Calculated properties

According to PET-OMat-S (machine-learned potential), Co substituting for Si (site 4 of 7) in SnGe2Si7 in Imm2 (1 in 35) has a substitutional energy of 1.33 eV. According to r²SCAN, a neutral Mo-on-Ti antisite (site 3 of 3) in Ti5MoZn4 in P4/mmm (40-atom cell) has a density of states within about 0.4 eV of the Fermi energy of 0.723 states/eV per atom. At the revTPSS level, AlIn3NPAs2 in Pmm2 (remark: doubtful: it includes the strain energy of another functional's geometry) shows a heat of formation of -0.11 eV atom⁻¹. According to PBEsol+DMFT, Ca4Co3NiO4 in No. 69 has a largest long-lived d-shell local moment in the paramagnetic state of 1.148 μB and a max. instantaneous d moment of 1.469 μB. At the HISS level, the Y3Se2 (10-11) surface in No. 167 (5.7 Å thick) (remark: doubtful: it includes the strain energy of another functional's geometry) shows a specific surface energy of 0.78 J m⁻². At the r²SCAN level, a neutral vacant Fr site in FrAg2CuSe2 in No. 12 (24-site supercell) shows a mean radial shift ⟨Δr⟩ of the defect's first neighbours (negative if inward) of -0.018 Å and a maximum displacement of a host atom from its unrelaxed position of 0.065 Å. At the SevenNet-l3i5+D3(BJ) (machine-learned potential) level, BaPbO2 in No. 26 shows a highest Gamma-point phonon wavenumber of the calculated cell of 448.4 cm-1. At the r²SCAN level, a neutral Cr vacancy (site 4 of 4) in KCr3S5 in C2/m (36-atom cell, from the pure elements) (remark: not the ground state) shows a defect formation enthalpy ΔHf of 4.55 eV. According to GGA-PBEsol, Ca4Au6In2AlGa7 in No. 121 has a cell volume per atom of 20.4 Å³/atom. At the r²SCAN level, the (010) surface of Ca2GaAl2 in C2/m (8.9 Å film) shows a mean nearest-neighbour (NN) spacing of 2.826 Å, a height difference between the highest and lowest nuclei in the film of 7.054 Å and a shortest nearest-neighbor distance of 2.555 Å. According to MS1, the GaAl3As2Sb2 (11-20) surface in No. 156 (6.3 Å thick) has an electron affinity χ of 4.43 eV. At the HSE level, the (100) surface of IrRh in Pmmn (12.1 Å film) (remark: doubtful: it includes the strain energy of another functional's geometry) shows a specific surface energy of 3.04 J m⁻². According to GGA-PBEsol, an Al-on-Zn substitution in MnZnTi2O6 in No. 146 (substitution level 1/4) has a calculated maximum bandgap in the neighbourhood of the Fermi energy of 0.824 eV and a calculated gap between the highest occupied and lowest unoccupied levels of 0.000 eV. At the GGA-PBEsol level, a neutral Sb-on-Ga antisite in Nb5GaSb2 in C2/c (32-atom cell, from the pure elements) shows a defect formation enthalpy ΔHf of 0.88 eV. At the r²SCAN level, I substituting for Cl in SrHOCl in P63mc (1 in 8) shows a length of lattice vector a of 4.167 Å, a unit-cell parameter c of 10.20 Å, a mean dopant-site bond length (CN = 13) of 3.294 Å and a change in cell volume per atom of 3.329 %. At the r²SCAN level, a neutral H interstitial defect in SrIn6Ga2 in No. 123 (36-site supercell) shows a maximum displacement of a host atom from its unrelaxed position of 0.246 Å.